First-principles data

According to ωB97M-V/SMD//B3LYP-D4, aqueous-phase scission of the tin–oxygen bond in Sn(OH)₃-OSn(OH)₃ (a molecular model for SnO₂) by H₃PO₄ (extra explicit waters: 3, etchant: 1 M, path: new group binds to the metal first) (remark: this method missed its lab check; rough, as its top isn't a saddle; the metal has fewer neighbors than in many solids, so may react far more easily than its film; the metal may hold too few waters; ωB97M-V's barriers on metals are below measured ones; forms with a further bridge, which can be much lower, were left out) has a ΔE‡_elec(gas) contribution to ΔG‡ (25 °C) of 64.9 kJ mol⁻¹, a solvation contribution to the Gibbs free energy of activation (implicit solvent, 25 °C) of -17.6 kJ mol⁻¹, a zero-point component ΔE_ZPE of the Gibbs activation energy at 25 °C of -0.5 kJ mol⁻¹, a thermal enthalpy term in the activation free energy at 25 °C of -2.5 kJ mol⁻¹ and an entropy correction (-TΔS) to the Gibbs activation energy at 25 °C of 4.8 kJ mol⁻¹. At the ωB97M-V/SMD//B3LYP-D4 level, the Ge(OH)₃-OSiH₃ + H₂PO₄⁻ reaction (aqueous, Ge-O cleavage, SiGe oxide cluster model) (microsolvated by 3 extra waters, 1 mol/L etchant, associative route) (remark: this method missed its lab check) shows a ΔE‡_elec(gas) contribution to ΔG‡ (25 °C) of -141.9 kJ mol⁻¹, a solvation contribution to the Gibbs free energy of activation (implicit solvent, 25 °C) of 113.4 kJ mol⁻¹, a zero-point component ΔE_ZPE of the Gibbs activation energy at 25 °C of -0.7 kJ mol⁻¹, a thermal enthalpy term in the activation free energy at 25 °C of -1.2 kJ mol⁻¹ and an entropy correction (-TΔS) to the Gibbs activation energy at 25 °C of 60.8 kJ mol⁻¹. At the ωB97M-V/SMD//B3LYP-D4 level, the aqueous cleavage of the Si-O bond of Si(NH2)2(OH)-OSiH3 (a cluster model of silicon oxynitride) by HF2⁻ (3 further explicit waters, etchant at 1 mol/L, associative path) (remark: this method missed its lab check; probably overstates the barrier, as another protonated group would leave first) shows a ΔE‡_elec(gas) contribution to ΔG‡ (25 °C) of 87.7 kJ mol⁻¹, a solvation contribution to the Gibbs free energy of activation (implicit solvent, 25 °C) of -10.0 kJ mol⁻¹, a zero-point component ΔE_ZPE of the Gibbs activation energy at 25 °C of -4.7 kJ mol⁻¹, a thermal enthalpy term in the activation free energy at 25 °C of -0.8 kJ mol⁻¹ and an entropy correction (-TΔS) to the Gibbs activation energy at 25 °C of -0.1 kJ mol⁻¹. According to ωB97M-V/SMD//B3LYP-D4, the aqueous cleavage of the Ge-Si bond of GeH(GeH3)(SiH3)-SiH3 (a cluster model of SiGe) by F⁻ (3 further explicit waters, etchant at 1 mol/L, direct path with no adduct) (remark: this method missed its lab check; ωB97M-V's barriers for Ge and SiGe are far above those from measured etch rates) has a ΔE‡_elec(gas) contribution to ΔG‡ (25 °C) of 52.9 kJ mol⁻¹, a solvation contribution to the Gibbs free energy of activation (implicit solvent, 25 °C) of 71.5 kJ mol⁻¹, a zero-point component ΔE_ZPE of the Gibbs activation energy at 25 °C of -7.6 kJ mol⁻¹, a thermal enthalpy term in the activation free energy at 25 °C of -1.0 kJ mol⁻¹ and an entropy correction (-TΔS) to the Gibbs activation energy at 25 °C of 59.9 kJ mol⁻¹. According to ωB97M-V/SMD//B3LYP-D4, Si–C bond cleavage in the SiC or SiCO cluster model Si(OH)₃-CH₂SiH₃ by OH⁻ in aqueous solution (1 further explicit water, etchant at 1 mol/L, associative path) (remark: this method missed its lab check; with so few waters the separated reactants lie too high, so the etchant seems too reactive) has a ΔE‡_elec(gas) contribution to ΔG‡ (25 °C) of 44.2 kJ mol⁻¹, a solvation contribution to the Gibbs free energy of activation (implicit solvent, 25 °C) of 52.8 kJ mol⁻¹, a zero-point component ΔE_ZPE of the Gibbs activation energy at 25 °C of -7.6 kJ mol⁻¹, a thermal enthalpy term in the activation free energy at 25 °C of 1.0 kJ mol⁻¹ and an entropy correction (-TΔS) to the Gibbs activation energy at 25 °C of -2.4 kJ mol⁻¹. According to ωB97M-V/SMD//B3LYP-D4, cleavage of the Si–C bond in Si(OH)₃-CH₃, a molecular model of low-k organosilicate glass, by the NH₂O⁻ ion in water (microsolvated by 3 extra waters, 1 mol/L etchant, associative route) (remark: this method missed its lab check; B3LYP-D4 and ωB97M-V disagree, so the saddle may be misplaced) has a ΔE‡_elec(gas) contribution to ΔG‡ (25 °C) of 139.8 kJ mol⁻¹, a solvation contribution to the Gibbs free energy of activation (implicit solvent, 25 °C) of 16.0 kJ mol⁻¹, a zero-point component ΔE_ZPE of the Gibbs activation energy at 25 °C of -17.4 kJ mol⁻¹, a thermal enthalpy term in the activation free energy at 25 °C of 2.7 kJ mol⁻¹ and an entropy correction (-TΔS) to the Gibbs activation energy at 25 °C of -4.9 kJ mol⁻¹. According to ωB97M-V/SMD//B3LYP-D4, the aqueous cleavage of the Si-N bond of Si(OH)3-N(SiH3)2 (a cluster model of silicon nitride) by H3PO4 with H3O⁺ (3 further explicit waters, etchant at 1 mol/L, its parts already together, associative path) (remark: this method missed its lab check; ωB97M-V's Si-N barriers are far below those from measured etch rates) has a ΔE‡_elec(gas) contribution to ΔG‡ (25 °C) of -76.3 kJ mol⁻¹, a solvation contribution to the Gibbs free energy of activation (implicit solvent, 25 °C) of 57.8 kJ mol⁻¹, a zero-point component ΔE_ZPE of the Gibbs activation energy at 25 °C of 10.5 kJ mol⁻¹, a thermal enthalpy term in the activation free energy at 25 °C of -1.4 kJ mol⁻¹ and an entropy correction (-TΔS) to the Gibbs activation energy at 25 °C of 59.4 kJ mol⁻¹. According to ωB97M-V/SMD//B3LYP-D4, acid hydrolysis of the Si–F bond in Si(OH)₂F-F by aqueous H₃O⁺ (microsolvated by 3 extra waters, 1 mol/L etchant, associative route) (remark: this method missed its lab check; probably too high, as the hydronium must stay beside the bond) has a ΔE‡_elec(gas) contribution to ΔG‡ (25 °C) of 99.1 kJ mol⁻¹, a solvation contribution to the Gibbs free energy of activation (implicit solvent, 25 °C) of -84.1 kJ mol⁻¹, a zero-point component ΔE_ZPE of the Gibbs activation energy at 25 °C of 13.2 kJ mol⁻¹, a thermal enthalpy term in the activation free energy at 25 °C of -9.6 kJ mol⁻¹ and an entropy correction (-TΔS) to the Gibbs activation energy at 25 °C of 72.0 kJ mol⁻¹. At the ωB97M-V/SMD//B3LYP-D4 level, the aqueous cleavage of the Si-Si bond of Si(SiH3)2(OH)-SiH3 (a cluster model of silicon) by F⁻ (3 further explicit waters, etchant at 1 mol/L, associative path) (remark: this method missed its lab check) shows a ΔE‡_elec(gas) contribution to ΔG‡ (25 °C) of -70.5 kJ mol⁻¹, a solvation contribution to the Gibbs free energy of activation (implicit solvent, 25 °C) of 79.6 kJ mol⁻¹, a zero-point component ΔE_ZPE of the Gibbs activation energy at 25 °C of 4.6 kJ mol⁻¹, a thermal enthalpy term in the activation free energy at 25 °C of -1.2 kJ mol⁻¹ and an entropy correction (-TΔS) to the Gibbs activation energy at 25 °C of 55.5 kJ mol⁻¹. At the ωB97M-V/SMD//B3LYP-D4 level, Si–Sn bond oxidation in SiH₂(OH)-SnH₃ (SiGeSn model cluster) by aqueous HO₂⁻ (with 3 extra water molecules treated explicitly, 1 mol L⁻¹ etchant, oxidation via a multistep mechanism) (remark: this method missed its lab check) shows a ΔE‡_elec(gas) contribution to ΔG‡ (25 °C) of 79.3 kJ mol⁻¹, a solvation contribution to the Gibbs free energy of activation (implicit solvent, 25 °C) of -36.0 kJ mol⁻¹, a zero-point component ΔE_ZPE of the Gibbs activation energy at 25 °C of -3.8 kJ mol⁻¹, a thermal enthalpy term in the activation free energy at 25 °C of -0.1 kJ mol⁻¹ and an entropy correction (-TΔS) to the Gibbs activation energy at 25 °C of 0.4 kJ mol⁻¹. At the ωB97M-V/SMD//B3LYP-D4 level, hydrolytic Si–O bond scission in water for the SiH₂(OSiH₃)–OSiH₃ cluster model of hydrogen silsesquioxane (HSQ) (associative reaction in pure water with 3 more waters included explicitly) (remark: this method missed its lab check) shows a ΔE‡_elec(gas) contribution to ΔG‡ (25 °C) of 58.3 kJ mol⁻¹, a solvation contribution to the Gibbs free energy of activation (implicit solvent, 25 °C) of -27.9 kJ mol⁻¹, a zero-point component ΔE_ZPE of the Gibbs activation energy at 25 °C of -1.6 kJ mol⁻¹, a thermal enthalpy term in the activation free energy at 25 °C of -2.8 kJ mol⁻¹ and an entropy correction (-TΔS) to the Gibbs activation energy at 25 °C of 50.1 kJ mol⁻¹. According to ωB97M-V/SMD//B3LYP-D4, the aqueous cleavage of the Ge-Si bond of Ge(OSiH3)2(SiH3)-SiH3 (a cluster model of SiGe under its native oxide) by F⁻ (3 further explicit waters, etchant at 1 mol/L, associative path) (remark: this method missed its lab check; B3LYP-D4 and ωB97M-V disagree, so the saddle may be misplaced; ωB97M-V's barriers for Ge and SiGe are far above those from measured etch rates) has a ΔE‡_elec(gas) contribution to ΔG‡ (25 °C) of -11.0 kJ mol⁻¹, a solvation contribution to the Gibbs free energy of activation (implicit solvent, 25 °C) of 76.4 kJ mol⁻¹, a zero-point component ΔE_ZPE of the Gibbs activation energy at 25 °C of 5.4 kJ mol⁻¹, a thermal enthalpy term in the activation free energy at 25 °C of -0.4 kJ mol⁻¹ and an entropy correction (-TΔS) to the Gibbs activation energy at 25 °C of 59.9 kJ mol⁻¹. According to ωB97M-V/SMD//B3LYP-D4, the aqueous cleavage of the Si-H bond of SiH(SiH3)2-H (a cluster model of silicon) by HF2⁻ with NH4⁺ (3 additional explicit water molecules, 1 M preassociated etchant, associative pathway) (remark: this method missed its lab check) has a ΔE‡_elec(gas) contribution to ΔG‡ (25 °C) of 85.8 kJ mol⁻¹, a solvation contribution to the Gibbs free energy of activation (implicit solvent, 25 °C) of -54.4 kJ mol⁻¹, a zero-point component ΔE_ZPE of the Gibbs activation energy at 25 °C of 1.7 kJ mol⁻¹, a thermal enthalpy term in the activation free energy at 25 °C of 0.7 kJ mol⁻¹ and an entropy correction (-TΔS) to the Gibbs activation energy at 25 °C of 49.5 kJ mol⁻¹. According to ωB97M-V/SMD//B3LYP-D4, the aqueous cleavage of the Si-H bond of Si(OSiH3)2(SiH3)-H (a cluster model of silicon's native oxide) by water (3 further explicit waters, in pure water, associative path) (remark: this method missed its lab check) has a ΔE‡_elec(gas) contribution to ΔG‡ (25 °C) of 81.8 kJ mol⁻¹, a solvation contribution to the Gibbs free energy of activation (implicit solvent, 25 °C) of -37.2 kJ mol⁻¹, a zero-point component ΔE_ZPE of the Gibbs activation energy at 25 °C of -2.1 kJ mol⁻¹, a thermal enthalpy term in the activation free energy at 25 °C of -4.9 kJ mol⁻¹ and an entropy correction (-TΔS) to the Gibbs activation energy at 25 °C of 58.1 kJ mol⁻¹. According to ωB97M-V/SMD//B3LYP-D4, the aqueous cleavage of the Hf-O bond of Hf(OH)3-OHf(OH)3 (a cluster model of HfO2) by acid hydrolysis with H3O⁺ (3 further explicit waters, etchant at 1 mol/L, hydrolysis) (remark: this method missed its lab check; the metal has fewer neighbors than in many solids, so may react far more easily than its film; the metal may hold too few waters; ωB97M-V's barriers on metals are below measured ones; forms with a further bridge, which can be much lower, were left out) has a ΔE‡_elec(gas) contribution to ΔG‡ (25 °C) of 56.2 kJ mol⁻¹, a solvation contribution to the Gibbs free energy of activation (implicit solvent, 25 °C) of 4.9 kJ mol⁻¹, a zero-point component ΔE_ZPE of the Gibbs activation energy at 25 °C of 1.9 kJ mol⁻¹, a thermal enthalpy term in the activation free energy at 25 °C of -5.7 kJ mol⁻¹ and an entropy correction (-TΔS) to the Gibbs activation energy at 25 °C of 12.2 kJ mol⁻¹. According to ωB97M-V/SMD//B3LYP-D4, F⁻-induced Ge–Si bond scission in the SiGe model cluster Ge(SiH₃)(OH)₂-SiH₃ in water (microsolvated by 4 extra waters, 1 mol/L etchant, associative route) (remark: this method missed its lab check; ωB97M-V's barriers for Ge and SiGe are far above those from measured etch rates) has a ΔE‡_elec(gas) contribution to ΔG‡ (25 °C) of -4.7 kJ mol⁻¹, a solvation contribution to the Gibbs free energy of activation (implicit solvent, 25 °C) of 88.4 kJ mol⁻¹, a zero-point component ΔE_ZPE of the Gibbs activation energy at 25 °C of -8.9 kJ mol⁻¹, a thermal enthalpy term in the activation free energy at 25 °C of -2.9 kJ mol⁻¹ and an entropy correction (-TΔS) to the Gibbs activation energy at 25 °C of 60.8 kJ mol⁻¹.